{"formula": "FePd", "sg": "R-3m", "xc": "PET-OMat-S (machine-learned potential)", "volume [Å^3/atom]": 13.9}
{"formula": "tetragonal NiPdGe", "sg": "P4/nmm", "xc": "SCAN", "theoretical energy gap [eV]": 0.00}
{"formula": "Bi2Pd", "sg": "I4/mmm", "case": "-3.6% uniaxial strain along [110], other dimensions held", "xc": "PBE+D3(BJ)", "remark": "without LO-TO splitting", "top zone-centre optical mode [cm^-1]": 116}
{"formula": "ordered GaSe0.5S0.5", "case": "freestanding sheet", "xc": "PBEsol", "unit-cell parameter a [Å]": 3.655, "b-axis length [Å]": 6.321, "mean nearest-neighbour distance [Å]": 2.363, "vertical height h between the lowest and highest atoms [Å]": 4.867}
{"formula": "δ′-niobium nitride", "case": "+0.8% uniaxial strain along [1-100]", "lab value": "unstrained NbN (phase not stated): density = 8.41 g/cm³ (X-ray); unstrained NbN (δ (NbN II), hexagonal, P63/mmc): a = 2.968, c = 5.535 Å (X-ray powder diffraction)", "xc": "r²SCAN", "unit-cell parameter a [Å]": 2.941, "lattice parameter c [Å]": 5.842, "calculated density [g/cc]": 8.168, "mean nearest-neighbour distance [Å]": 2.234, "smallest first-neighbour distance of niobium [Å]": 2.234, "distance from Nb to its farthest first-shell neighbor [Å]": 2.239}
{"formula": "KBiSn2O6", "sg": "Fm-3m", "xc": "r²SCAN", "theoretical energy gap [eV]": 1.68}
{"formula": "orthorhombic ReMo2WS8", "sg": "Pmm2", "case": "+2.4% uniaxial strain along [010], other dimensions held", "xc": "GFN1-xTB (tight binding)", "remark": "doubtful: it relaxed to a cell whose proportions differ from the given one's by over 8%", "N(E) within ~0.4 eV of EF [states/eV per atom]": 0.213, "total energy per atom referenced to zero strain [meV/atom]": 2.188, "stress along the uniaxial loading direction (positive for tension) [GPa]": 1.562}
{"formula": "TmCd", "sg": "Pm-3m", "xc": "PBE", "net magnetization [μB per atom]": 0.65}
{"formula": "PbSrZrSnO6", "sg": "P4/mmm", "case": "at 5 GPa", "xc": "HSE06@PBE", "theoretical lowest direct band-gap energy E_dir [eV]": 4.340}
{"formula": "GeSi2", "sg": "Imma", "case": "at 4.5 GPa", "xc": "Tersoff (force field)", "volume [Å^3/atom]": 19.9}
{"formula": "rhombohedral ordered LiGa0.5Al0.5Ge", "sg": "R3m", "case": "+5.4% shear strain between [11-20] and [0001]", "xc": "HSE06", "theoretical lowest direct band-gap energy E_dir [eV]": 0.489}
{"formula": "hexagonal ordered W0.5Mo0.5SSe", "sg": "P-6m2", "case": "+1% uniaxial strain along [1-100]", "xc": "PET-OMat-S+D3(BJ) (machine-learned potential)", "minimum optical phonon frequency ω_min at the Γ point (imaginary modes negative) [cm^-1]": 23.93}